amorphous Al2O3/monolayer MoS2 stack, S atom (bonded to 3 Mo at 2.38 to 2.40 Å; 3.2 Å from the defect's centre; 1.5 Å into the monolayer MoS2 from the interface) at an O dangling bond (backed by one Al) (charge -1; 1.3 Å into the amorphous Al2O3 from the interface) in a stack | HSE06 on HSE06+D3(BJ) geometries (remark: one small model of the interface) | intrinsic-atomic-orbital (IAO) charge of S (ground state): -0.18 e